Calculated properties

Cu3P12Si8V (space group P1, #1) | DFT-r2SCAN | B0: 101 GPa
AsCuK2 (space group Cmcm, #63) | DFT-r2SCAN | ρ: 3.24 g/cm3 | E_coh per atom: 2.57 eV per atom
Ba3O7Sr4 (space group R-3m, #166) | r²SCAN+rVV10 | ΔHf: -2.93 eV per atom
Ga3Ni4Si (space group R3, #146) | DFT-r2SCAN (remark: +1.55 eV on another face) | ΔE(H*) − ΔE(CO*) computed with r2SCAN: 1.15 eV